Simulation summary

MoPt (space group Pmma) by r²SCAN+rVV10 => density ρ 16.11 g/cc, E_compound − E_competing phases -59 meV per atom, crystal binding energy relative to isolated atoms 6.42 eV/atom, density of states at the Fermi level 0.68 per eV per atom [measured: MoPt (phase not stated): density = 15.7 g/cm³ (approximate)]
C15 LaNi2 (space group Fd-3m), interstitial H by r2SCAN => interstitial hydrogen binding energy 0.22 eV, relaxation volume Ω_rel of an interstitial hydrogen atom 4.9 Å3, ΔM_tot of the cell on adding one H atom 0.00 Bohr magnetons
BaCdO2 (space group Pnma) by r2SCAN => density ρ 6.91 g/cc, E_compound − E_competing phases -22 meV per atom, crystal binding energy relative to isolated atoms 4.25 eV/atom
rhombohedral NiSe by r2SCAN => enthalpy of formation -0.3 eV/atom [measured: NiSe (phase not stated): formation enthalpy = -14.7 kcal/mol, or -0.319 eV/atom (precipitated)]
CdF6SrZn (space group Aea2) by r2SCAN => V/N 14 Å³/atom
4H-SiC, doped with 10^18.2 cm⁻³ Al, grown at 2100 °C with anion share 1 and 10^−1 bar of hydrogen, annealed at 1200 °C by VASP (PBEsol with hybrid band edges) (remark: hydrogen from H2 or its compound with the anion, whichever gives it the lower chemical potential) => log10 hole carrier concentration (cm-3) 16.01, acceptor transition level relative to the VBM 0.354 eV, μ − μ_sat -1.53 eV
BiLaOSe2 (space group P4/nmm) by r²SCAN+rVV10 => energy of exfoliation 33.9 meV/Å^2, exfoliation energy without dispersion correction 17.5 meV/Å^2
rock-salt BaO (space group Fm-3m) by HSE06 => enthalpy of formation -2.6 eV/atom [measured: formation enthalpy = -553.5 kJ/mol, or -2.868 eV/atom]